Calculated properties

LAK on r2SCAN geometries predicts that an O atom (bonded to 2 In, 1 Ga and 1 Zn; 3.38 Å from the defect) at interstitial H (charge -1; as a hydroxyl; nearest metals Zn at 2.6 Å, In at 2.8 Å, Ga at 2.8 Å, In at 2.8 Å and Zn at 2.9 Å) in amorphous In-Ga-Zn-O (In:Ga:Zn = 3:1:2) (remark: such values missed their lab check; a learned potential made the glass; it may ionize in a larger cell; metals trap two of the electrons, and in HSE06 such forms are almost never as stable as charge +1) has a ¹⁷O quadrupole coupling constant (C_Q) of -1.61 MHz.

r2SCAN+rVV10 gives the band of the antisymmetric C-H stretch of CH3 bonded to C (the higher in wavenumber of 2 such; 4 modes per cell) at the reacting site after the step Si-H* + Ir(acac)3 → Si-Ir(acac)2* + Hacac on Si(100)-(2×1) with the dangling bond of each dimer atom saturated by H (cell area 1.2 nm²) (remark: not checked against measurements; the product may have lower forms) an IR intensity per cell with the field normal to the surface of 2.9 km/mol.

HSE06 hybrid DFT predicts that Ni_ads on the Se surface of free-standing monolayer 2H-MoSSe (Janus) (remark: such values missed their lab check) has a donor level (+1/0) above E$_v$ of 0.77 eV, a donor level (+1/0) below E$_c$ of 1.34 eV and a (+1/0) charge transition level relative to the vacuum level of -5.30 eV.

r2SCAN on r2SCAN+rVV10 geometries gives an F atom (bonded to S; F-S 1.57 Å; one of 2 alike) of intact adsorbed SF4 on pristine copper (111) substrate (coverage 1.14 × 10¹⁴ cm⁻²) an atoms-in-molecules (AIM) charge on F in the ground state of -0.66 e, a final-state Bader charge of F, including the core-hole charge of 0.01 e and a Bader electrons gained by the adsorbate upon core-hole creation (overestimates the charge transfer) of 0.85.

binary-encounter-Bethe (BEB) theory on G0W0 levels//ωB97X-D3(BJ) predicts that gaseous SnHBr2 (name: dibromohydridotin) (remark: not checked against measurements) has an E(σ$_{max}$) for electron-impact ionization of 56 eV.

r2SCAN meta-GGA predicts that (111) cleavage through a layer of substitutional Ir on Co sites in CoSi$_2$ (Fm-3m) (C1 fluorite type, Ir density 2.05 nm⁻² (1/4 planar primitive cells), cell kept neutral, split between atomic planes 1.53 Å apart, Si as the outermost layer on each side) (remark: not checked against measurements) has a change in rigid work of separation per Ir atom relative to the pure crystal of -0.48 eV, a σ$_{max}$ of the rigid traction–separation curve of 29.3 GPa and a relative change in cohesive strength (peak traction) vs. the pure crystal of -4.6 %.

harmonic transition-state theory on r2SCAN+rVV10//rev-vdW-DF2 gives the reaction MoI4* → MoI3* + I* on Si-terminated Mo3Si(110) precovered with 7.4 Cl per nm² (1.35 nm² cell) (remark: the same calculation in rev-vdW-DF2 missed its lab check on clean surfaces' barriers; the layer rearranges into a higher form than its reference, and a lower one may exist; may be too fast, as any rise to the separated fragments isn't counted) a 200 °C forward rate constant, log10(k/s⁻¹) of 9.7, a 300 °C forward rate constant, log10(k/s⁻¹) of 10.2 and a 400 °C forward rate constant, log10(k/s⁻¹) of 10.5.

HSE06 hybrid DFT gives a gadolinium dopant on a germanium site in rutile GeO2 (P42/mnm, no. 136) (remark: not checked against measurements) an emission bandwidth at 300 K for electron capture by a center of charge 0 of 0.72 eV.

r2SCAN+rVV10//rev-vdW-DF2 gives the reaction Ir(C2H4)2(acac)(g) + 9/4 CH3OH(g) → Ir(s) + 2 CH2CO(g) + 9/4 CO(g) + 5 CH4(g) (acac: acetylacetonate) (remark: this method missed its lab check, putting depositions too far uphill) an electronic contribution to the reaction energy of 0.98 eV, a reaction free energy at 200 °C with each gas at 1 bar of -3.86 eV, a reaction free energy at 300 °C with each gas at 1 bar of -4.73 eV and a reaction free energy at 400 °C with each gas at 1 bar of -5.60 eV.

PBE0-D3(BJ)/SMD//B3LYP-D4 with no outer waters predicts that the aqueous conversion of [Mn(C2H7O7P2)(H2O)4]⁺ (octahedral, sextet, ligand bound by 2 phosphoryl O, protonated at alcohol O and phosphoryl O ×3) to [Mn(C2H7O7P2)(H2O)5]⁺ (octahedral, sextet, ligand bound by 1 phosphoryl O, protonated at alcohol O and phosphoryl O ×3) (balanced by liquid water; ligand, in any protonation state: 1-hydroxyethane-1,1-diphosphonate) (remark: not checked against measurements) has a change in standard Gibbs free energy at 25 °C of 10.4 kJ/mol.

r2SCAN ΔSCF gives a Ga atom (with a share of the trapped electrons; neighbours O at 1.91, 1.93 and 1.94 Å; nearest metal Ga at 2.45 Å; 1.86 Å from the defect) at an O vacancy (charge 0; the missing O was bonded to 3 Ga; nearest metals Ga at 1.4 Å, Ga at 1.9 Å, Ga at 2.3 Å, In at 3.4 Å and Ga at 3.7 Å) in non-crystalline In-Ga oxide of metal composition In:Ga = 1:1 (remark: not checked against measurements; a learned potential made the glass) a Ga 2p binding energy relative to the average for gallium in the defect-free film of -0.46 eV.

RPBE//rev-vdW-DF2 predicts that an adlayer of Cp on Si/Ti-terminated Ti$_5$Si$_3$(0001) (surface cell area 1.44 nm²) (remark: not checked against measurements; the surface itself rearranges; a forced packing, past saturation) has an adsorbate formation energy averaged over the layer, 4.9 nm⁻², with chemical potentials set by CH$_4$(g) and H$_2$(g) of 7.15 eV.